Calculated properties

Within r²SCAN, the recoil ejection of F from the surface of H-capped Si(111) (one H per first-layer Si) functionalized with 7.8 F per nm² by displacement of H (kick along the outward normal to the F atom, which has 1 F-Si bond to the surface and is outermost, 1.15 nm² cell at 0 K) is found to have a bond length d_F–Si to the substrate before the impulse of 1.61 Å and an atoms-in-molecules (AIM) charge on the kicked F before the impulse of -0.84 e.